First-principles data

SnGe₂Si₃N₈ (Cc)
functional: PET-MAD-S 1.6 (machine-learned potential)
cell volume per atom: 12 Å³/atom

LaAlSe2 (Cm)
functional: MACE-MPA-0 (machine-learned potential)
cell volume per atom: 25 Å³/atom

Pt₇Ni₂ (Fmmm)
functional: r²SCAN
DOS within ~0.2 eV of EF: 1.032 states/eV per atom
degree of spin polarisation around EF: -38.24 %
largest atomic spin magnetic moment: 1.091 Bohr magnetons

C₂₀H₁₂F₂N₄O₄ (C2/c)
functional: HSE06+D3(BJ)
calculated Eg: 2.5 eV

CoTa₂ (I4/mcm), uniaxial strain ε = -1.6% along [001]
functional: PET-OMAD-S (machine-learned potential)
total energy per atom referenced to zero strain: 2.732 meV/atom
axial stress under uniaxial loading (tensile positive): -3.690 GPa

Co4STe3 (P4mm)
functional: PBEsol+DMFT
largest paramagnetic-state d-shell local moment at long times: 0.328 Bohr magnetons
largest instantaneous d-shell magnetic moment: 1.488 Bohr magnetons
m*/m_band: 1.435

HgSbAs (P3m1)
functional: TM
DOS within ~0.2 eV of EF: 0.301 states/eV per atom

CoFe₅MnGe (Pm)
functional: HSE06
calculated Eg: 0.0 eV

Cu3Au-type Pt₃Mn
functional: SCAN+rVV10
calculated Eg: 0.0 eV

Sb3Se4 (R-3m), -3.6% uniaxial strain along [11-20]
functional: vdW-DF
DOS within ~0.2 eV of EF: 0.332 states/eV per atom
axial stress under uniaxial loading (tensile positive): 0.061 GPa

Sb₂Ga₂Se₃Te₃ (P2/m)
functional: r²SCAN+D3(BJ)
cell volume per atom: 27 Å³/atom

TaLuS₄ (P2/c)
functional: HSE06
calculated Eg: 1.7 eV

AlGa₆Zn (P4/mmm), under 10 GPa
functional: PET-OMat-S (machine-learned potential)
cell volume per atom: 16 Å³/atom

Sn₂CuNi₈Pd (P3m1)
functional: MACE-MPA-0 (machine-learned potential)
remark: without LO-TO splitting
maximum zone-center phonon frequency (no LO-TO splitting): 221 cm^-1

tin monoxide (SnO) (Cmce), under 6 GPa
functional: rev-vdW-DF2
calculated Eg^dir: 1.310 eV
measured: SnO (P4/nmm) at ambient pressure: smallest direct gap 2.27 eV

CoNi6AgAl8 (Cmmm)
functional: PBEsol
ΔHf: -0.6 eV atom⁻¹

In2Ga3P4Sb (R3m)
functional: PET-MAD-S 1.6 (machine-learned potential)
ΔHf: -0.4 eV atom⁻¹

In₂AlN₂P (Imm2)
functional: HSE06
calculated Eg: 0.8 eV

Ti₂SrEuO₆ (I-42m)
functional: HSE06
largest atomic spin magnetic moment: 6.625 Bohr magnetons

B₇N₂P₅ (I-4m2)
functional: HSE06
strong-absorption onset (α = 10 μm⁻¹): 4.411 eV
reflectance at 589 nm: 23.68 %
refractive index at a wavelength of 589 nm: 2.895
refractive index at a wavelength of 193 nm: 3.962
extinction coefficient κ (λ = 193 nm): 1.139

Ru₃Ge (P6₃/mmc)
functional: PBEsol
cell volume per atom: 14 Å³/atom

In₃Sc₆Cd₂Mg (C2/m)
functional: r²SCAN+SOC
DOS within ~0.4 eV of EF: 0.725 states/eV per atom

Cu₃LiNa₂Si₆ (R32)
functional: PBEsol
cell volume per atom: 21 Å³/atom

AlCuCo (I4mm), uniaxial strain ε = -0.75% along [100]
functional: r²SCAN
DOS within ~0.2 eV of EF: 0.436 states/eV per atom
⟨vF⟩: 4.336 10⁵ m/s

Mg4GaSn5 (P4/mmm), +2% uniaxial strain along [110]
functional: PBEsol
cell volume per atom: 23 Å³/atom

1:2 ordered perovskite barium magnesium tantalate
functional: HISS
calculated Eg: 5.7 eV

Ti₂Sc₃N₄ (R-3m)
functional: PET-OMAD-S (machine-learned potential)
cell volume per atom: 11 Å³/atom

NbTaHfN₃ (P3m1)
functional: PET-OMat-S (machine-learned potential)
bulk modulus B: 289 GPa

ScKFr₂Cl₆ (Fm-3m)
functional: HSE06
ΔHf: -2.2 eV atom⁻¹

Al₄Cr (I4/m), ferromagnetic order
functional: vdW-DF-cx
remark: doubtful: it includes the strain energy of another functional's geometry
ΔHf: 0.0 eV atom⁻¹
measured: Al4Cr (ε): formation enthalpy -85.9 kJ/mol

C₇H₉NO₆S (P-1), under 1 GPa
functional: rVV10
lowest q = 0 optical phonon frequency ν_opt (minus sign if imaginary): 51.58 cm^-1

RuCaO₄ (I4₁/amd)
functional: SCAN
largest atomic spin magnetic moment: 0.000 Bohr magnetons